Computed values

Compound	Case	Theory	Remark	Result
α-cristobalite SiO2(101) with 4.9 single silanols per nm²	reaction O-WF5* + NH3 → O-WF4(NH2)* + HF (co-reactant's ligand exchange; following O-H* + WF6 → O-WF5* + HF; the grafted W is bonded to one O of the surface), 1.63 nm² cell	rev-vdW-DF2//r2SCAN+rVV10	not checked against measurements; other bonds change too	E(separated products) − E(separated reactants) 0.46 eV
the reaction COH* → CO* + H* on Ni/Si-terminated NiSi(111)	-	r2SCAN+rVV10//rev-vdW-DF2	not checked against measurements	ΔE of reaction with adsorbates at infinite separation -0.91 eV
gas-phase dissociative ionization e⁻ + PtMe(cod) → Pt(cod)⁺ + CH3 + 2 e⁻	cod: 1,5-cyclooctadiene	ωB97M-V//ωB97X-D3(BJ)	not checked against measurements	thermochemical onset at 0 K 8.59 eV
HCHO* → CH₂* + O* on Rh(211)	-	RPBE//rev-vdW-DF2	not checked against measurements	ΔE of reaction with adsorbates at infinite separation -0.28 eV